Computed values

Within MACE-MPA-0 (machine-learned potential), Sn substituting for In (site 3 of 3) in Sc4In3N7 in Imm2 (1 in 6) is found to have a substitutional energy of 0.51 eV. A Ti_{Y} center in YB6 in Pm-3m, no. 221 (site fraction 1/8) was studied in DFT (PBEsol), where its substitutional energy equals 2.83 eV. Within r2SCAN meta-GGA, a Cl_{O} center (next to 1 Ga and 1 Si) in Ca3Ga3Si2TaO14 in P321, no. 150 (site fraction 1/28) is found to have a substitutional energy of 5.16 eV. Within r2SCAN meta-GGA, a Rh_{Co} center in PtCoIr2 in P4mm, no. 99 (site fraction 1/8) (remark: doubtful: it includes the strain energy of another functional's geometry) is found to have a substitutional energy of -0.02 eV. A Sb_{Se} center (site 4 of 7) in Zr3Hf2Se7Te3 in P1, no. 1 (site fraction 1/14) was studied in r2SCAN meta-GGA (remark: doubtful: it includes the strain energy of another functional's geometry), where its substitutional energy equals 2.56 eV. A Pd_{Pt} center in L12 Pt3Co (site fraction 1/24) was studied in HSE06 hybrid DFT, where its substitutional energy equals 0.16 eV. A Cu_{Ag} center (next to 12 Ag) in AlAg2 in P4/nmm, no. 129 (site fraction 1/16) was studied in MACE-MPA-0 (machine-learned potential), where its substitutional energy equals 0.36 eV. Sn substituting for As in In2GaP2As in P-3m1 (1 in 4) was studied in r2SCAN+rVV10 (remark: doubtful), where its substitutional energy equals 0.54 eV. Within PET-OMat-S (machine-learned potential), a Cd_{Pd} center (site 3 of 3) in Pd3Fe in C2/m, no. 12 (site fraction 1/24) is found to have a substitutional energy of -0.13 eV. Within r2SCAN+rVV10, Pt substituting for Sc in Sc2C in P-3m1 (1 in 18) is found to have a substitutional energy of 0.51 eV. Within r2SCAN+SOC, Sc substituting for Ca (15-fold site) in Ca3Cu8Ga3 in P-1 (1 in 6) (remark: doubtful: it includes the strain energy of another functional's geometry) is found to have a substitutional energy of -0.59 eV. A Ti_{Ba} center in CuBa2O3 in Immm, no. 71 (site fraction 1/10) was studied in DFT (PBEsol) (remark: doubtful: two programs disagree under PBEsol), where its substitutional energy equals -0.47 eV.